Crystal, Space group, Case, Functional, Remark, E_form [eV]
Cs2TcCl4I2, No. 139, "neutral point defect Vac_{Tc}, 36-atom cell, from the pure elements", MS1, doubtful: it includes the strain energy of another functional's geometry, 2.97
Nb2Ru3Ni3Al4, P1, "neutral Ni-on-Ru antisite (site 2 of 3), 36-atom cell, from the pure elements", optB86b-vdW, doubtful: it includes the strain energy of another functional's geometry, 0.43
CaLaCuSe2Te, No. 63, "neutral point defect Vac_{Ca}, 36-atom cell, from the pure elements", r2SCAN+D3(BJ)-ATM+SOC, doubtful: it includes the strain energy of another functional's geometry, 5.13
Mg3Ni4P4, C2/m, "neutral Mg vacancy (6-fold site), 33-atom cell, from the pure elements", LDA, doubtful: it includes the strain energy of another functional's geometry, 1.39
AlBAs2, No. 1, "neutral point defect Al_{B} (site 1 of 3), 24-atom cell, from the pure elements", r2SCAN+D4, -, -0.71
Mg6Ag2Ga, No. 164, "neutral point defect Ga_{Ag}, 36-atom cell, from the pure elements", HSE06, doubtful: it includes the strain energy of another functional's geometry, 0.30
YbRu2Ge2, No. 139, "neutral point defect Vac_{Ge}, 25-atom cell, from the pure elements", AM05, doubtful: it includes the strain energy of another functional's geometry, 3.96
Nb4VC2N3, No. 38, "neutral point defect Va_{N} (site 3 of 3), 50-atom cell, from the pure elements", HSE06, doubtful: it includes the strain energy of another functional's geometry, 2.84
CdSn4Te5, No. 139, "neutral point defect Cd_{Te} (next to 4 Cd and 2 Sn), 50-atom cell, from the pure elements", WC, doubtful: it includes the strain energy of another functional's geometry, 1.81
Sr2Zn3Al4Si, No. 115, "neutral point defect H_{i}, 30-atom cell, from the pure elements", r²SCAN, -, 0.27
FrSbO3, No. 2, "neutral point defect Vac_{O}, 30-atom cell, from the pure elements", PBEsol, doubtful: the cell isn't fully relaxed, 3.49
Y2Pd5Ag, No. 139, "neutral point defect Y_{Pd} (next to 8 Pd and 4 Y), 32-atom cell, from the pure elements", PET-OMat-S (machine-learned potential), -, 1.16
calcium nitride hydride (Ca2NH), No. 227, "neutral point defect Vac_{Ca}, 32-atom cell, from the pure elements", LDA, doubtful: it includes the strain energy of another functional's geometry, 5.59
HfTiNi2Si2, No. 160, "neutral point defect Vac_{Si} (4-fold site), 24-atom cell, from the pure elements", AM05, doubtful: it includes the strain energy of another functional's geometry, 4.77
ordered ZnSe0.75Te0.25, No. 121, "neutral point defect Zn_{Te}, 32-atom cell, from the pure elements", r²SCAN, -, 4.03
HfTi3C2, P63/mmc, "neutral C interstitial, 48-atom cell, from the pure elements", HSE06, doubtful: it includes the strain energy of another functional's geometry, -2.36
GaAl3PSb3, R3m, "neutral Ga vacancy, 32-atom cell, from the pure elements", N12, doubtful: it includes the strain energy of another functional's geometry, 3.10
TaMoSe4, -, "neutral Mo-on-Ta antisite in a sheet, 36-atom cell, from the pure elements", r2SCAN+SOC, doubtful: it includes the strain energy of another functional's geometry, 0.50
LaPt6Ge3Si, No. 187, "neutral point defect Vac_{Pt} (4-fold site), 33-atom cell, from the pure elements", PBEsol, -, 1.02
La6Sb2AsTe3, P-1, "neutral Te vacancy (site 2 of 2), 36-atom cell, from the pure elements", LDA, doubtful: it includes the strain energy of another functional's geometry, 4.33
Ca3Sn, No. 176, "neutral point defect Vac_{Ca}, 24-atom cell, Ca-rich", PET-MAD-S 1.6 (machine-learned potential), -, 0.57
Ga6Se5S, -, "neutral Se vacancy (site 4 of 5) in a sheet, 36-atom cell, from the pure elements", PBEsol, -, 2.62
Y2ZnAl, No. 38, "neutral point defect Y_{i}, 24-atom cell, from the pure elements", PBEsol, -, 1.77
Ni5Si3, P63/mcm, "neutral Si vacancy, 32-atom cell, Ni-rich", MACE-MPA-0 (machine-learned potential), -, 0.03